First-principles data

a single Mo adatom on a 1.5% biaxially stretched Mo(110) surface was studied in r2SCAN+rVV10, where its shortest interatomic distance to Mo at the top of the lowest hopping barrier equals 2.33 Å, its adatom height at the transition state of the easiest hop, relative to the clean surface's outermost atom equals 1.81 Å, its q_Bader at the saddle point of the easiest hop equals -0.08 e and its abs(m_s) of the adatom from Hirshfeld partitioning, saddle point of the lowest-barrier hop equals 0.00 Bohr magnetons.